Simulation summary

According to r2SCAN+rVV10, antimony-121 Mössbauer spectra of Ga$_4$Sb$_2$SeSn (No. 121) has a δ(Sb) relative to InSb of 0.69 mm/s, a Sb quadrupole interaction eQV_zz of -0.99 mm/s, a principal component of the electric field gradient at the antimony site of 2.27 ×10²¹ V/m² and an EFG asymmetry parameter η at the Sb site of 0.00.
According to r2SCAN, the 121Sb Mössbauer spectrum of Mg2Rh3Sb (P-3m1) has a δ(Sb) relative to InSb of 3.45 mm/s, a Sb quadrupole interaction eQV_zz of 0.27 mm/s, a principal component of the electric field gradient at the antimony site of -0.62 ×10²¹ V/m² and an EFG asymmetry parameter η at the Sb site of 0.00.
At the r2SCAN+rVV10 level, antimony-121 Mössbauer spectra of palladium bismuth antimonide (PdBiSb) (No. 11) shows a δ(Sb) relative to InSb of -2.08 mm/s, a Sb quadrupole interaction eQV_zz of -2.96 mm/s, a principal component of the electric field gradient at the antimony site of 6.75 ×10²¹ V/m² and an EFG asymmetry parameter η at the Sb site of 0.36.
According to r2SCAN, the 121Sb Mössbauer spectrum of CeVSbO6 (P-31c) has a δ(Sb) relative to InSb of 7.69 mm/s, a Sb quadrupole interaction eQV_zz of -1.40 mm/s, a principal component of the electric field gradient at the antimony site of 3.19 ×10²¹ V/m² and an EFG asymmetry parameter η at the Sb site of 0.00.
According to r2SCAN+rVV10, antimony-121 Mössbauer spectra of La$_4$PSbTe$_2$ (No. 10) has a δ(Sb) relative to InSb of 1.17 mm/s, a Sb quadrupole interaction eQV_zz of -0.66 mm/s, a principal component of the electric field gradient at the antimony site of 1.50 ×10²¹ V/m² and an EFG asymmetry parameter η at the Sb site of 0.12.
At the r2SCAN level, antimony-121 Mössbauer spectra of GeNi$_7$Sb$_2$ (No. 139) shows a δ(Sb) relative to InSb of 2.13 mm/s, a Sb quadrupole interaction eQV_zz of 4.67 mm/s, a principal component of the electric field gradient at the antimony site of -10.7 ×10²¹ V/m² and an EFG asymmetry parameter η at the Sb site of 0.00.
According to r2SCAN, antimony-121 Mössbauer spectra of SSbU (No. 129) has a δ(Sb) relative to InSb of -0.67 mm/s, a Sb quadrupole interaction eQV_zz of 16.17 mm/s, a principal component of the electric field gradient at the antimony site of -36.9 ×10²¹ V/m² and an EFG asymmetry parameter η at the Sb site of 0.00.
At the r2SCAN level, the 121Sb Mössbauer spectrum of Rh2NiSb (Pmmn) shows a δ(Sb) relative to InSb of 3.38 mm/s, a Sb quadrupole interaction eQV_zz of -1.38 mm/s, a principal component of the electric field gradient at the antimony site of 3.14 ×10²¹ V/m² and an EFG asymmetry parameter η at the Sb site of 0.39.
According to r2SCAN+rVV10, antimony-121 Mössbauer spectra of As$_2$Ba$_3$Na$_3$Sb (No. 189) has a δ(Sb) relative to InSb of 1.27 mm/s, a Sb quadrupole interaction eQV_zz of 2.49 mm/s, a principal component of the electric field gradient at the antimony site of -5.69 ×10²¹ V/m² and an EFG asymmetry parameter η at the Sb site of 0.00.
According to r2SCAN, the 121Sb Mössbauer spectrum of AcSbF8 (P21/m) has a δ(Sb) relative to InSb of 10.07 mm/s, a Sb quadrupole interaction eQV_zz of 2.60 mm/s, a principal component of the electric field gradient at the antimony site of -5.92 ×10²¹ V/m² and an EFG asymmetry parameter η at the Sb site of 0.23.
At the r2SCAN+rVV10 level, the 121Sb Mössbauer spectrum of NaSr3Sb2H (Immm) shows a δ(Sb) relative to InSb of 1.57 mm/s, a Sb quadrupole interaction eQV_zz of -2.18 mm/s, a principal component of the electric field gradient at the antimony site of 4.97 ×10²¹ V/m² and an EFG asymmetry parameter η at the Sb site of 0.56.
At the r2SCAN+rVV10 level, antimony-121 Mössbauer spectra of Sb$_2$Se$_3$ (No. 167) shows a δ(Sb) relative to InSb of -7.31 mm/s, a Sb quadrupole interaction eQV_zz of 1.84 mm/s, a principal component of the electric field gradient at the antimony site of -4.19 ×10²¹ V/m² and an EFG asymmetry parameter η at the Sb site of 0.00.
According to r2SCAN+rVV10, antimony-121 Mössbauer spectra of barium zinc antimonide (BaZn$_3$Sb$_3$) (No. 176) has a δ(Sb) relative to InSb of 0.45 mm/s, a Sb quadrupole interaction eQV_zz of -4.42 mm/s, a principal component of the electric field gradient at the antimony site of 10.1 ×10²¹ V/m² and an EFG asymmetry parameter η at the Sb site of 0.31.
At the r2SCAN+rVV10 level, antimony-121 Mössbauer spectra of MnS$_4$Sb$_2$ (No. 12) shows a δ(Sb) relative to InSb of -5.98 mm/s, a Sb quadrupole interaction eQV_zz of 9.09 mm/s, a principal component of the electric field gradient at the antimony site of -20.7 ×10²¹ V/m² and an EFG asymmetry parameter η at the Sb site of 0.15.
At the r2SCAN level, antimony-121 Mössbauer spectra of nickel bismuth antimonide (NiBiSb) (No. 31) shows a δ(Sb) relative to InSb of -0.89 mm/s, a Sb quadrupole interaction eQV_zz of -5.16 mm/s, a principal component of the electric field gradient at the antimony site of 11.8 ×10²¹ V/m² and an EFG asymmetry parameter η at the Sb site of 0.30.
According to r2SCAN, antimony-121 Mössbauer spectra of C$_2$SbSc$_3$ (No. 194) has a δ(Sb) relative to InSb of -1.43 mm/s, a Sb quadrupole interaction eQV_zz of 20.88 mm/s, a principal component of the electric field gradient at the antimony site of -47.6 ×10²¹ V/m² and an EFG asymmetry parameter η at the Sb site of 0.00.